Calculated properties

amorphous InGaZnO_x (In/Ga/Zn molar ratio 1/1/2), O atom (bonded to 2 Ga and 2 Zn at 1.89 to 2.09 Å), defect-free, melt-quenched sample 6 | LAK on r2SCAN geometries (remark: such values missed their lab check; a learned potential made the glass) | ¹⁷O NMR quadrupolar coupling parameter C_Q 2.10 MHz
amorphous InGaZnO4, O atom (bonded to 2 In and 1 Ga; 2.98 Å from the defect) at an O vacancy holding one H (charge -1; as H on metal; the missing O was bonded to 2 In and 1 Ga; nearest metals Ga at 2.1 Å, Ga at 2.3 Å, In at 2.6 Å, In at 2.8 Å and In at 3.5 Å) | DFT-r2SCAN (remark: such values missed their lab check; a learned potential made the glass; it may ionize in a larger cell; metals trap two of the electrons, and in HSE06 such forms are almost never as stable as charge +1) | ¹⁷O NMR quadrupolar coupling parameter C_Q 5.09 MHz | electric-field-gradient (EFG) asymmetry η 0.49
amorphous InGaZnO_x (In/Ga/Zn molar ratio 2/3/1), O atom (neighbours Ga at 1.94 Å (which has 5 O), Ga at 1.95 Å (5 O), Ga at 2.15 Å (5 O), In at 2.18 Å (5 O); 2.49 Å from the defect) at an O vacancy (charge 0; the missing O was bonded to 1 In and 2 Ga; nearest metals Ga at 1.5 Å, Ga at 1.5 Å, In at 2.3 Å, Ga at 2.7 Å and Ga at 3.5 Å) | LAK on r2SCAN geometries (remark: such values missed their lab check; a learned potential made the glass) | ¹⁷O NMR quadrupolar coupling parameter C_Q 3.72 MHz | electric-field-gradient (EFG) asymmetry η 0.44
amorphous InGaZnO_x (In/Ga/Zn molar ratio 3/1/2), O atom (neighbours Ga at 1.91 Å (which has 4 O), In at 2.14 Å (5 O), In at 2.14 Å (5 O); 2.58 Å from the defect) at an O vacancy (charge +2; the missing O was bonded to 3 In; nearest metals In at 2.1 Å, In at 2.2 Å, In at 2.6 Å, In at 2.7 Å and Zn at 3.6 Å) | HSE06 on r2SCAN geometries (remark: such values missed their lab check; a learned potential made the glass; the sign means little, as η is near 1) | ¹⁷O NMR quadrupolar coupling parameter C_Q -4.79 MHz | electric-field-gradient (EFG) asymmetry η 1